First-principles data

Within rev-vdW-DF2, atomic fluorine adsorbed as a layer on Al/Ir-terminated IrAl(110) (slab cell with a surface area of 1.02 nm²) (remark: the surface itself rearranges) is found to have a work function (9.8 per nm²) of 6.72 eV and a mean Bader charge per adsorbate (9.8 per nm²) of -0.85 e. The reaction O-H* + MoO2Cl2 → O-MoO2Cl* + HCl at a full inhibitor layer of pinacolborane (bound by HBpin + H* → BC6H12O2* + H2; 2.8 per nm²) on amorphous SiO2 with 4.1 OH/nm² (in-plane cell area 1.45 nm², pressure of the gas 10 Pa) was studied in transition-state theory on rev-vdW-DF2//r2SCAN+rVV10 (remark: not checked against measurements; one patch of a glass that a learned potential made; the reference layer relaxed to a lower form; the slab has a lower form; with estimated vibrations), where its Arrhenius activation energy of the reaction from the adsorbed state (400 °C) equals 1.86 eV, its log10 of the rate constant of the reaction from the adsorbed state in s⁻¹ (400 °C) equals -1.6, its log10 of the reverse rate constant in s⁻¹ (400 °C) equals 11.9 and its log10 of the reaction probability per collision (400 °C) equals -16.3. the Co–Ag pair (neutral atoms, isolated) (lowest-energy state found, with respect to the isolated atoms) was studied in scalar-relativistic CCSD(T) (remark: not checked against measurements), where its interaction energy (0.3 Å apart) equals 8086.5 eV, its interaction energy (0.35 Å apart) equals 5435.1 eV, its interaction energy (0.4 Å apart) equals 3776.6 eV, its interaction energy (0.45 Å apart) equals 2713.7 eV, its interaction energy (0.5 Å apart) equals 1992.6 eV and its interaction energy (0.6 Å apart) equals 1047.1 eV. A free-standing (100) nanofilm (thickness 0.61 nm) of Al3Sc (scandium trialuminide) [Pm-3m] (3 atomic layers thick, Al-terminated top and bottom, top side covered with 6 ordered Cl adatoms per nm², current in the [010] direction at 300 K) was studied in PBEsol on rescaled r2SCAN geometries (remark: not checked against measurements), where its ballistic conductance per width equals 5.13 G₀/nm, its ballistic conductance per cross-sectional area equals 0.650 ×10¹⁵ S/m², its ratio to the bulk's ballistic conductance per area equals 1.11, its ratio to the bulk's conductivity (at the same constant relaxation time) equals 0.874 and its ratio to the clean film's ballistic conductance (along the same crystal direction) equals 0.904. Within ωB97M-V//ωB97X-D3(BJ), the gas-phase dissociative ionization e⁻ + AlCl2(dmae) → AlCl(dmae)⁺ + Cl + 2 e⁻ (dmae: 2-dimethylaminoethoxo) (remark: not checked against measurements) is found to have a thermochemical threshold energy at 0 K of 10.99 eV. Within RPBE//rev-vdW-DF2, NH2NH(ads) on Ru(0001) with an initial EtCp coverage of 1.9 per nm² (slab cell with a surface area of 1.59 nm²) (remark: the same calculation in rev-vdW-DF2 missed its lab check on clean surfaces; the clean surface's cell may differ in width) is found to have a change in adsorption energy from the clean surface (positive if weaker) of 0.53 eV. NiCp2 adsorbed on hydroxylated α-Al2O3(0001), with 15.3 bridging OH per nm² (molecular adsorption, coverage 0.73 nm⁻²) was studied in r2SCAN+rVV10, where its net Bader charge on the adsorbate equals -0.01 e, its vacuum level shift on adsorption equals 0.10 eV and its magnitude of the adsorbate's Hirshfeld spin moment equals 1.99 μB. Within rev-vdW-DF2//r2SCAN+rVV10, the reaction Ge2H6(g) → GeH3* + GeH3* (dissociative adsorption) at two neighbouring rebonded atoms at a step's foot (bare Si and bare Si) on otherwise H-covered Si(001)-(2×1) with SB steps (rebonded) (in-plane supercell area 4.73 nm²) (remark: r2SCAN+rVV10 missed its lab check on barriers) is found to have an activation barrier (from the adsorbed state) of 0.40 eV, a transition-state energy (relative to the separated reactants) of -0.24 eV and an overall barrier (largest rise from any state to a later one) of 0.40 eV. Within r2SCAN+rVV10, P on S's site beside a vacancy of S in the same plane in free-standing monolayer 2H-WS2 (remark: such values missed their lab check) is found to have a transition level above valence band (+1/0) of -0.26 eV, a transition level below conduction band (+1/0) of 2.24 eV, a transition level relative to the vacuum level (+1/0) of -6.22 eV, a transition level above valence band (0/-1) of 0.63 eV, a transition level below conduction band (0/-1) of 1.34 eV and a transition level relative to the vacuum level (0/-1) of -5.32 eV. An O atom (bonded to 2 In and 2 Zn at 1.97 to 2.29 Å) in amorphous In-Ga-Zn oxide (In:Ga:Zn = 4:1:1) (defect-free, quenched sample 2) was studied in HSE06 on r2SCAN geometries (remark: such values missed their lab check; a learned potential made the glass; the sign means little, as η is near 1), where its quadrupole coupling C_Q of ¹⁷O equals -3.40 MHz. Within r2SCAN on HSE06 geometries, interstitial Mo in monoclinic HfO2 [P21/c] (charge -3, spin 1/2, about C1 symmetry, nucleus: Hf with 7 O at 2.04 to 2.25 Å, 4.4 Å from the atom with the most spin) (remark: hardly checked against measurements for such a metal; this charge is never the stable one; the orbital term is left out, and may be large; the isotropic part lacks core polarization) is found to have an isotropic ¹⁷⁷Hf hyperfine coupling a of 12.7 MHz and an axial ¹⁷⁷Hf hyperfine coupling b (A∥ = a + 2b) of 0.70 MHz. Within rev-vdW-DF2, an adsorption layer of CH3 on the (210) facet of HfSi (silicon termination, cell edges b < c < a) (slab cell with a surface area of 1.07 nm²) (remark: not checked against measurements; the surface itself rearranges; at best metastable in rev-vdW-DF2; a forced packing, past saturation) is found to have a mean adsorption energy per adsorbate (negative if bound) (12.2 per nm²) of -1.45 eV. Within r2SCAN on r2SCAN+rVV10 geometries, a surface Ni atom (bonded to 4 Si, and to Cl of the adsorbate; 0.2 Å above the adsorbate-free surface's top heavy atom) beside intact adsorbed TaCl5 on bare NiSi(010), in the setting Pnma, whose b is the shortest axis (coverage 0.89 per nm²) (remark: the thin slab distorts; the surface is metastable, as it has a lower form; at best metastable, as a reacted form is lower) is found to have a Bader charge of Ni (ground state) of -0.29 e and a Bader charge of Ni (with the core hole, counting its charge) of 0.06 e. the gas-phase protolysis MoOCl4 + (CH3)2NNH2 → MoO(CH3N(CH3)NH)Cl3 + HCl was studied in ωB97M-V//ωB97X-D3(BJ), where its Eckart tunneling factor at the highest transition state (100 °C) equals 1, its Eckart tunneling factor at the highest transition state (200 °C) equals 1, its Eckart tunneling factor at the highest transition state (300 °C) equals 1 and its Eckart tunneling factor at the highest transition state (400 °C) equals 1. Within PBEsol ΔSCF on r2SCAN+rVV10 geometries, an N atom (in C6H18HfN3; bonded to 2 C and Hf) of the adsorbed product of the step Hf(NMe2)4 → Hf(NMe2)3* + NMe2* on pristine rhodium (111) substrate (coverage 1.01 × 10¹⁴ cm⁻²) (remark: not checked against measurements; the product may have lower forms; the hole is probably overscreened in this small cell) is found to have a core-level N 1s binding-energy shift (relative to N bonded to 2 C and Hf in gaseous Hf(NMe2)4, after adding the adsorbate-free surface's work function) of 0.24 eV. the N2H4 + F → NH2NH + HF reaction with all species adsorbed on Mo(321) was studied in harmonic transition-state theory on r2SCAN+rVV10//rev-vdW-DF2 (remark: the same calculation in rev-vdW-DF2 missed its lab check on barriers), where its log10 of the forward rate constant in s⁻¹ (200 °C, per site at unit coverages) equals -1.2, its log10 of the forward rate constant in s⁻¹ (300 °C, per site at unit coverages) equals 1.4, its log10 of the forward rate constant in s⁻¹ (400 °C, per site at unit coverages) equals 3.2 and its log10 of the backward rate constant in s⁻¹ (300 °C, per site at unit coverages) equals 10.1. Within transition-state theory with Eckart tunneling on r2SCAN-D4//ωB97X-D3(BJ), the reaction of ZrCl4 with SiH2Cl2 to form Zr(SiHCl2)Cl3 and HCl in the gas phase (remark: not checked against measurements) is found to have a log10 of the rate constant in cm³ molecule⁻¹ s⁻¹ (100 °C, high-pressure limit) of -39.8, a log10 of the rate constant in cm³ molecule⁻¹ s⁻¹ (200 °C, high-pressure limit) of -34.4, a log10 of the rate constant in cm³ molecule⁻¹ s⁻¹ (300 °C, high-pressure limit) of -30.8 and a log10 of the rate constant in cm³ molecule⁻¹ s⁻¹ (400 °C, high-pressure limit) of -28.3. the gas-phase reaction TeH(NCO) → TeH + NCO was studied in ωB97M-V//PBE0-D3(BJ) (remark: not checked against measurements; spin-orbit coupling is treated only roughly), where its bond dissociation enthalpy at 298 K equals 231.7 kJ/mol, its Gibbs energy of reaction at 298 K and 1 bar equals 193 kJ/mol, its Gibbs energy of reaction at 500 K and 1 bar equals 165 kJ/mol and its Gibbs energy of reaction at 700 K and 1 bar equals 138 kJ/mol. Within a collision-limit estimate on r2SCAN-D4//PBE0-D3(BJ), the gas-phase reaction Ti(vinyl)Cl3 → TiCl3 + vinyl (remark: not checked against measurements) is found to have a log10 of an upper bound on the high-pressure rate constant in s⁻¹ (200 °C) of -9.5, a log10 of an upper bound on the high-pressure rate constant in s⁻¹ (300 °C) of -4.7 and a log10 of an upper bound on the high-pressure rate constant in s⁻¹ (400 °C) of -1.3. Within DFT (r2SCAN), an O atom (neighbours Ga at 1.87 Å (which has 4 O), Zn at 2.04 Å (3 O), Zn at 2.06 Å (4 O), In at 2.18 Å (6 O); 2.69 Å from the defect) at interstitial H (charge -1; as H on metal; nearest metals Zn at 1.6 Å, Zn at 2.0 Å, In at 2.7 Å, Ga at 2.8 Å and Zn at 3.1 Å) in amorphous phase of InGaZnO4 (270 K/ps quench) (remark: not checked against measurements; a learned potential made the glass; usually not the lowest form at this charge; includes a lasting rearrangement of the glass; without the cell's charged background, about 0.2 eV higher per unit of positive charge; with the core hole its sign may differ) is found to have an initial-state O 1s binding-energy shift (relative to its element's mean in the defect-free film) of -0.08 eV and an initial-state O 1s binding-energy shift (relative to the same atom without the defect) of -0.27 eV. The reaction Co* + CH3COOH(g) → Co(CH3COO)* + 0.5 H2(g) at the added Co atom (originally bonded to 3 Co) on Co(0001) with an adatom (1.31 nm² cell) was studied in rev-vdW-DF2//r2SCAN+rVV10 (remark: not checked against measurements), where its reaction energy of the ligand's uptake equals -1.34 eV. SF4 on clean RuAl(110) (molecular adsorption, coverage 1.00 nm⁻²) was studied in r2SCAN+rVV10 (remark: at best metastable, as a reacted form is lower in r2SCAN+rVV10), where its deformation energy of the surface equals 0.01 eV, its deformation energy of the adsorbate equals 0.03 eV, its interaction energy of the deformed adsorbate and surface equals -0.39 eV, its nonlocal dispersion term of the adsorption energy equals -0.21 eV, its zero-point energy change on adsorption equals 0.01 eV and its highest harmonic wavenumber of the adsorbate equals 846 cm-1. the fcc Cu(111) / D513 Cu2Al3(11-20) junction (stack order bottom → top, 20:3 coincidence-lattice match, strained by at most 1.6%, twist angle 13° between consecutive crystals' close-packed rows) was studied in DFT (r2SCAN) (remark: an idealized interface), where its interlayer spacing (between the lower Cu and the upper Cu2Al3) equals 2.12 Å, its shortest Cu-Al distance (between the lower Cu and the upper Cu2Al3) equals 2.36 Å and its shortest Cu-Cu distance (between the lower Cu and the upper Cu2Al3) equals 2.41 Å. polar orthorhombic (Pca21) Hf0.5Zr0.5O2 with Mg on 3.12% of the cation sites and compensating vacancies on 1.56% of the O sites (epitaxially strained to the (111) plane of the polar phase at +1% biaxial strain, in its own lowest-energy orientation, single Zr16Hf15MgO63 SQS) was studied in HSE06 on r2SCAN+rVV10 geometries (remark: not checked against measurements), where its highest filled level relative to the polar Pca21 film's (aligned at the anions) equals 0.00 eV and its lowest empty level relative to the polar Pca21 film's (aligned at the anions) equals 0.00 eV. PdBi [P6_3/mmc] (monocrystalline with (10-11) top facet, current flow in the plane of that facet and normal to [-12-10], zero surface specularity) was studied in r2SCAN + a Boltzmann size-effect model (remark: not checked against measurements; its bulk resistivity comes from a calculation that missed its lab check), where its thin-film resistivity at 295 K (5 nm thick) equals 22.4 μΩ cm, its thin-film resistivity at 295 K (10 nm thick) equals 17.1 μΩ cm and its thin-film resistivity at 295 K (20 nm thick) equals 14.4 μΩ cm. the S–Cr pair (neutral atoms, isolated) (lowest-energy state found, with respect to the isolated atoms) was studied in scalar-relativistic PBE0 (remark: not checked against measurements), where its interaction energy (0.2 Å apart) equals 7413.1 eV, its interaction energy (0.25 Å apart) equals 4749.9 eV, its interaction energy (0.3 Å apart) equals 3120.0 eV, its interaction energy (0.35 Å apart) equals 2120.0 eV, its interaction energy (0.4 Å apart) equals 1496.5 eV and its interaction energy (0.45 Å apart) equals 1083.5 eV. Within PBEsol + SOC + Landauer transport, B at the Σ = 9 (221)[1-10] symmetric tilt grain boundary in fcc Ir (interstitially segregated, 1.13 solute atoms per square nanometre) (remark: the same calculation in r2SCAN missed its lab check on pure metals' clean boundaries; may not be converged) is found to have a specific resistance added to the clean boundary's of 0.015 fΩ m², a specific resistance of 0.686 fΩ m², a mean electron reflection probability of 56.2 % and a Landauer conductance per area of 0.8195 ×10¹⁵ S/m². Within transition-state theory on r2SCAN+rVV10 (no better than guessing on published processes), the initial uptake of AsH3 with no inhibitor on bare Si(100), with buckled dimers (p(2×2)) versus methylated amorphous SiO2 (a model of SiOCH), with 2.8 Si-CH3 and 1.4 OH per nm² (precursor at 10 Pa) (remark: this method missed its lab check on sticking probabilities; first steps on ideal surfaces, not a film's selectivity; one patch of a glass that a learned potential made; the slab may have a lower form; this approach missed its lab check on selectivity) is found to have a log10 of the uptake rate on bare Si over that on SiOCH (400 °C) of 20.3 and a log10 of the uptake rate on bare Si over that on SiOCH (500 °C) of 17.2. Within LAK on r2SCAN geometries, an In atom (neighbours O at 2.08, 2.15, 2.16 and 2.18 Å; nearest metal In at 2.99 Å; 2.9 Å from the defect) with the most spin in its sphere at an O vacancy holding one H (charge 0; as H on metal; the missing O was bonded to 4 In; nearest metals In at 1.9 Å, In at 2.3 Å, Zn at 2.6 Å, In at 2.8 Å and In at 2.9 Å) in amorphous mixed oxide of indium, gallium and zinc in the atomic proportions 10:1:1 (remark: a learned potential made the glass; it may ionize in a larger cell; this form is never the stable one in HSE06) is found to have a net s spin on the atom (in its PAW sphere) of 0.097 electrons, a net p spin on the atom (in its PAW sphere) of 0.086 electrons and a net d spin on the atom (in its PAW sphere) of 0.007 electrons. Within HSE06+rVV10 on r2SCAN+rVV10 geometries, single Au atom on free-standing graphene with a six-atom vacancy (one ring removed) whose 6 edge atoms are each terminated by one F (remark: not checked against measurements) is found to have a barrier to pass through the sheet from where it lands of 1.96 eV. Within r2SCAN+rVV10, a full inhibitor layer of butylamine (bound by BuNH2 → C4H11N*) on amorphous Si3N4 with 4.3 NH2 and 4.3 NH per nm² (1.16 nm² cell, 1.7 molecules per nm²) (remark: another form might fill its gaps; one patch of a glass that a learned potential made; sensitive to the site; the slab has a lower form) is found to have a highest occupied level of the slab (relative to vacuum) of -3.78 eV and a lowest unoccupied level of the slab (relative to vacuum) of -0.53 eV. the process CF3I(g) + e⁻ → CF2I(g) + F⁺(g) + 2e⁻ was studied in B2GP-PLYP-D3(BJ)//ωB97X-D3(BJ) (remark: this method's mean absolute error is over its lab check's limit), where its thermochemical threshold energy at 0 K equals 22.38 eV.